First-principles data

Mg3H2O2 (R-3m) by HSE06 => calculated electronic band gap 6.2 eV
LiZrIrSn (F-43m, #216) by r2SCAN with spin-orbit coupling => VBM spin splitting (r2SCAN) 6 meV, VBM k-linear spin-splitting strength (r2SCAN+SOC) 0.12 eV Å, Rashba contribution to the spin texture at the valence band edge (r2SCAN) 0.00 %, CB-edge spin splitting Δc from r2SCAN 0.000 meV, linear spin-splitting coefficient at the conduction band minimum (r2SCAN) 0.05 eV Å
ordered Cs2Te1.5S1.5 (P21, #4) by DD-RSH-CAM with spin-orbit coupling => calculated DD-RSH-CAM minimum direct gap minus fundamental gap 0.04 eV
Mg6AuAl3 (P63mc, #186) by PBEsol => B0 53 GPa
Ti3NbN4 (P63/mmc, #194) by linear response in r2SCAN => electron-phonon coupling constant λ 0.88
RhGa5 (I4/mcm), spin-orbit: if heavy by linear response in r2SCAN => electron-phonon coupling constant λ 0.96
Cs2Rb4O (I4/mmm, #139) by r2SCAN => transparency bandwidth above the lowest plasmon energy 2.70 eV, width of the hyperbolic energy window 0.00 eV, chroma C* 34, color coordinate L* 64, a* (redness/greenness) 6, CIE 1976 colour parameter b* 34
CuPtO2 (Pmna, #53), temperature: 300 by Boltzmann equation in r2SCAN+rVV10 (remark: without scattering by spins) => mean phonon thermal conductivity κph at 300 K calculated using r2SCAN with van der Waals corrections 51.2 W/(m K), smallest principal value of the lattice thermal conductivity tensor at 300 K from the Boltzmann transport equation with r²SCAN 42.22 W/(m K), highest-to-lowest directional ratio of lattice thermal conductivity κl at 300 K obtained by solving the BTE with r2SCAN force constants 1.36
AgZn2InTe4 (I-4) by r2SCAN+rVV10 => D_calc 5.86 g/cm³, energy above the lowest-energy combination of other phases 7 meV/atom, E_coh 2.82 eV per atom
SrCdO2 (R-3m, #166) by DD-r2SCANH with spin-orbit coupling => excess of the smallest direct bandgap over the fundamental bandgap at the DD-r2SCANH level 0.47 eV
NaBiSe2 (P41212), (101) surface by r2SCAN+rVV10 => ionization potential (IP) 4.9 eV
Hg5Se4S (R3m) by r2SCAN+rVV10 (remark: only rough, in a semimetal) => median-to-maximum ratio of the plasma frequencies along the three principal axes 1
Be5H2Se4 (I-4, #82) by r2SCAN => D_calc 3.80 g/cm³, energy above the lowest-energy combination of other phases 95 meV/atom, E_coh 3.68 eV per atom
Y3Ge5 (Fdd2) by r2SCAN, with independent particles => 193 nm k value of the film 2.43, refractive index n of the film at 193 nm 1.30, thickness for OD 3 at 193 nm 45 nm
BeCo2O4 (Fd-3m, #227), temperature: 300 by HSE06 => lattice thermal conductivity along the most conductive direction at 300 K from the Boltzmann transport equation with HSE06 75.96 W/(m K), average isotopically pure lattice thermal conductivity at 300 K (BTE, HSE06) 76.09 W/(m K), four-phonon scattering rate normalized to the total rate for heat-carrying phonons at 300 K (BTE at the HSE06 level) 2.0 %, phonon MFP at 50% of cumulative κL at 300 K from the HSE06 Boltzmann transport equation 109.8 nm, lattice thermal conductivity along the a axis at 300 K from the Boltzmann transport equation with HSE06 75.96 W/(m K), lattice thermal conductivity along the b axis at 300 K from the Boltzmann transport equation with HSE06 75.96 W/(m K)
Na5C4S2 (Immm) by r2SCAN => D_calc 1.91 g/cm³, energy above the lowest-energy combination of other phases 47 meV/atom, E_coh 4.45 eV per atom, density of states at the Fermi level 0.15 per eV per atom